First-principles data

trigonal SrRhTeO6 in P312, #149; HSE06; electronic permittivity: 4.10; refractive index: 2.03; birefringence: 0.414; reflectance below the gap: 0.115; electronic polarisability: 15.4 Å³ per formula unit
orthorhombic YCuO3 in Pbcm, #57; r2SCAN; electronic permittivity: 6.51; ionic permittivity: 7.00; refractive index: 2.55; birefringence: 0.682; reflectance below the gap: 0.191; electronic polarisability: 9.32 Å³ per formula unit
hexagonal NaSrP in P-62m, #189; r2SCAN and r2SCAN+rVV10; electronic permittivity: 6.70; ionic permittivity: 8.64; refractive index: 2.59; birefringence: 0.011; reflectance below the gap: 0.196; electronic polarisability: 11.8 Å³ per formula unit
hexagonal Ca6FeN5 in P6_3/mcm, #193; r2SCAN and HSE06; electronic permittivity: 5.24; ionic permittivity: 8.30; refractive index: 2.29; birefringence: 0.179; reflectance below the gap: 0.154; electronic polarisability: 28.4 Å³ per formula unit
CaCd2As2 in P-3m1; r2SCAN; electronic permittivity: 11.6; ionic permittivity: 10.1; refractive index: 3.41; birefringence: 0.114; reflectance below the gap: 0.299; electronic polarisability: 22.6 Å³ per formula unit
hexagonal Mg2Sn3O8 in P6_3mc, #186; r2SCAN; electronic permittivity: 3.51; ionic permittivity: 5.49; refractive index: 1.87; birefringence: 0.177; reflectance below the gap: 0.093; electronic polarisability: 17.1 Å³ per formula unit
AgIn3P2Se2 in P-4m2; r2SCAN and r2SCAN+rVV10; electronic permittivity: 9.09; ionic permittivity: 2.87; refractive index: 3.02; birefringence: 0.040; reflectance below the gap: 0.252; electronic polarisability: 37.0 Å³ per formula unit
trigonal SrZrV2O8 in P-3m1, #164; HSE06; electronic permittivity: 3.54; refractive index: 1.88; birefringence: 0.064; reflectance below the gap: 0.093; electronic polarisability: 20.6 Å³ per formula unit